Calculated properties

## orthorhombic Mg$_{2}$Cd$_{3}$ZnS$_{6}$ (C222)
PET-OMAD-S (machine-learned potential) results
remark: without LO-TO splitting
top optical phonon: 357 cm⁻¹

## cubic Mn$_{2}$CrSn (F$\bar{4}$3m)
HSE06 results
volume: 19.0 Å³ per atom